We ran optB88-vdW on Mo2NbW5 [P4_2/mmc, no. 131] (remark: doubtful: it includes the strain energy of another functional's geometry) and found that its energy relative to the I4/mmm order is 0.948 meV/atom.

We ran PET-OMat-S (machine-learned potential) on AlCo4Mn3 [Cmmm, no. 65] (Cmmm chemical order, 33% hetero-pairs) and found that its energy relative to the I4/mmm order is 6.198 meV/atom.

We ran r2SCAN meta-GGA on Se3SiYb4 [Pmmm, no. 47] (remark: doubtful) and found that its energy relative to the I4/mmm order is -4.317 meV/atom.

When PdV6W [Pmmm, no. 47] is calculated with SOGGA (remark: doubtful: it includes the strain energy of another functional's geometry), the energy relative to the I4/mmm order is -25.22 meV/atom.

We ran PET-OMat-S (machine-learned potential) on CoNiSc6 [Pmmm, no. 47] and found that its energy relative to the I4/mmm order is -1.840 meV/atom.

When NbTa2W5 [Cmmm, no. 65] is calculated with rev-vdW-DF2 (remark: doubtful: it includes the strain energy of another functional's geometry), the energy relative to the I4/mmm order is 5.750 meV/atom.

When CdPb2SnTe4 [Cmme, no. 67] is calculated with AM05 (remark: doubtful: it includes the strain energy of another functional's geometry), the energy relative to the I4/mmm order is -10.35 meV/atom.

We ran PET-OMat-S (machine-learned potential) on Cd3Se4Sn [Cmmm, no. 65] and found that its energy relative to the I4/mmm order is 1.442 meV/atom.

When CuPt4RhTi6 [Pmmm, no. 47] is calculated with HISS (remark: doubtful: it includes the strain energy of another functional's geometry), the energy relative to the I4/mmm order is -14.64 meV/atom.

We ran optB88-vdW on Au2Cu [Cmmm, no. 65] (remark: doubtful: it includes the strain energy of another functional's geometry) and found that its energy relative to the I4/mmm order is 31.36 meV/atom.

When Nb6MoRu [Cmmm] is calculated with MS-PBEl (remark: doubtful: it includes the strain energy of another functional's geometry), the energy relative to the I4/mmm order is 1.133 meV/atom.

When NaAcPb2S4 [F222] is calculated with HSE06 hybrid DFT, the energy relative to the I4/mmm order is 21.38 meV/atom.